[AM05] VPbAsO6 (P312), neutral vanadium self-interstitial, 27 atoms per supercell, pure elements as reference (remark: doubtful: it includes the strain energy of another functional's geometry): E_f = -1.5 eV
[SevenNet-l3i5 (machine-learned potential)] Sc3Ge2 (R-3), neutral Sc_{i}, 30-atom host supercell, Sc-rich regime: E_f = 1.3 eV
[PBEsol] VIrCuGa, (110) film, about 10 Å thick: net spin moment = 0.2 Bohr magnetons per atom
[r²SCAN] Ni2Co2Fe(110) surface (I4mm), 5.2 Å thick film: work function = 4.6 eV